DFT results

| compound | symmetry | system | theory | remark | result |
|---|---|---|---|---|---|
| tantalum carbide (Ta₂C) | P3̄m1 | antimony on the tantalum site, rich limits set by the pure elements or spontaneous vacancies, ignoring other compounds | PBEsol on r²SCAN geometries | not checked against measurements | dissolution energy of Sb from bulk Sb (Ta-rich) 3.76 eV; dissolution energy of Sb from bulk Sb (C-rich) 2.76 eV |
| titanium silicide (TiSi) | Pnma | scandium on the silicon site, rich limits set by the pure elements or spontaneous vacancies, ignoring other compounds | DFT (r2SCAN) | not checked against measurements | dissolution energy of Sc from bulk Sc (Ti-rich) 1.94 eV; dissolution energy of Sc from bulk Sc (Si-rich) 3.55 eV |
| Pd | Fm3̄m | one fluorine atom captured by a single vacancy, F next to 12 Pd, including the vacancy's formation, F taken from HF with release of H2 | r²SCAN+rVV10 on rescaled r²SCAN geometries | not checked against measurements; run without spin, though r2SCAN would give the crystal moments | solution energy E_sol excluding zero-point energy 2.68 eV; solution energy with zero-point vibrational energy (ZPVE) evaluated at the r2SCAN level 2.58 eV |
| interstitial La in amorphous GeO₂ | - | charge +2, Fermi level at mid-gap, mean over cells' lowest sites | HSE06 on r²SCAN geometries | not checked against measurements; a learned potential made the glass | E_sol (ref. free La atom) -9.68 eV |
| interstitial Zn in amorphous Zn₂SiO₄ | - | charge 0, mean over cells' lowest sites | r²SCAN+rVV10 on r²SCAN geometries | not checked against measurements; a learned potential made the glass; charge or spin leaves the guest in some cells | solution energy referenced to bulk Zn 0.33 eV; E_sol (ref. free Zn atom) -1.35 eV |
| amorphous WO₃ network | - | one N2 molecule, at one cell's lowest site, centred 2.98 Å from the nearest atom of the undisturbed glass, closest contact N to O 2.84 Å | PBE0-D3(BJ) on r²SCAN+rVV10 geometries | not checked against measurements; a learned potential made the glass; its cells are open ones, with large voids | solution energy (relative to the free gas, negative if bound) -0.31 eV |
| titanium aluminum nitride (Ti₂AlN) | P6₃/mmc | rhodium on the titanium site | RPBE on r²SCAN geometries | not checked against measurements | Rh impurity formation energy, referenced to bulk Rh and bulk Ti 1.85 eV |
| NbAl3 | I4/mmm | Ru on Nb's site | RPBE on r²SCAN geometries | not checked against measurements | Ru impurity formation energy, referenced to bulk Ru and bulk Nb 0.55 eV |
| zirconium nitride (ZrN) | Fm3̄m | interstitial niobium | DFT (r2SCAN) | not checked against measurements | solution energy of Nb relative to bulk Nb 10.24 eV |
| MoN | Pnma | Cd on Mo's site | RPBE on r²SCAN geometries | not checked against measurements; the perfect host can distort, which makes this less sure | Cd impurity formation energy, referenced to bulk Cd and bulk Mo 3.23 eV |
| amorphous HfAl₂O₅ network | - | one Kr atom, at one cell's lowest site, centred 0.84 Å from the nearest atom of the undisturbed glass, closest contact Kr to O 2.70 Å | rev-vdW-DF2 on r²SCAN+rVV10 geometries | not checked against measurements; a learned potential made the glass; bonds of the glass change | solution energy (relative to the free gas, negative if bound) 1.49 eV |
| a-SiOₓ with x = 1.75 and one extra Ni atom | - | charge +3, Fermi level at mid-gap, mean over cells' lowest sites | HSE06 on r²SCAN geometries | not checked against measurements; the glass is a bond-switching model; charge or spin leaves the guest in some cells; an electronic state is unsure | E_sol (ref. free Ni atom) 4.25 eV |
| niobium silicide (NbSi₂) | P6₂22 | iridium on the niobium site, rich limits set by the pure elements or spontaneous vacancies, ignoring other compounds | RPBE on r²SCAN geometries | not checked against measurements | dissolution energy of Ir from bulk Ir (Nb-rich) 1.18 eV; dissolution energy of Ir from bulk Ir (Si-rich) -0.40 eV |
| Ru₂Al₃ intermetallic | I4/mmm | rhodium on the ruthenium site, rich limits set by the pure elements or spontaneous vacancies, ignoring other compounds | optB86b-vdW on r²SCAN geometries | not checked against measurements | dissolution energy of Rh from bulk Rh (Ru-rich) -0.78 eV; dissolution energy of Rh from bulk Rh (Al-rich) -2.46 eV |
| amorphous Y₂Si₂O₇ network | - | one He atom, at one cell's lowest site, centred 2.57 Å from the nearest atom of the undisturbed glass, closest contact He to O 2.60 Å | r²SCAN on r²SCAN+rVV10 geometries | not checked against measurements; a learned potential made the glass | solution energy (relative to the free gas, negative if bound) 0.08 eV |
| interstitial Ni in densified vitreous SiO₂ | - | charge +1, Fermi level at mid-gap, mean over cells' lowest sites | DD-PBE0 on r²SCAN geometries | not checked against measurements; the glass is a bond-switching model | E_sol (ref. free Ni atom) -2.05 eV |